Computed values

| formula | symmetry | method | remark | result |
|---|---|---|---|---|
| LaCoSb | #63 | r²SCAN | - | electric field gradient V_zz at La 4.27 ×10²¹ V/m²; La-site field-gradient asymmetry parameter 0.75; size of the La NMR quadrupolar coupling C_Q 21.3 MHz; highest-frequency La NQR line 4.29 MHz; electric field gradient V_zz at Co 5.33 ×10²¹ V/m²; Co-site field-gradient asymmetry parameter 0.39 |
| Ni4Rh | #139 | r²SCAN | metallic, and in good metals electrons carry most of the heat | Pugh's ductility index (B/G) 2.03; speed of longitudinal sound waves 6.13 km s⁻¹; shear sound velocity 3.34 km s⁻¹; Debye sound velocity v_D 3.73 km s⁻¹; Θ_D 494 K; minimum lattice thermal conductivity 1.4 W/(m K) |
| Ag2HgF8 | P4/mcc | r2SCAN + SOC | - | valence-band spin splitting 0.00 meV; linear-in-k valence-band spin-splitting parameter 0.00 eV Å; spin-orbit-induced spin splitting in the conduction band 0.00 meV; conduction-band spin-splitting coefficient α 0.00 eV Å |
| TlCuTcBr6 | #149 | r2SCAN+rVV10 | - | calculated direct band gap 0.36 eV; calculated energy gap including spin-orbit interaction 0.27 eV |